DFT results

With r²SCAN molecular dynamics, we obtain for the recoil ejection of F from the surface of reconstructed clean monoclinic HfO2(001) in which each replaced O then gave way to 2 F, at 0.9 per nm² (one trajectory with 8.717 eV imparted along the outward normal to the topmost atom, F, held to the surface by 2 F-Hf bonds, 1.06 nm² surface cell at 0 K) (remark: the fragment may still share charge with the slab where its flight was stopped) a F height change z(55.91 fs) − z(0) of 3.52 angstrom.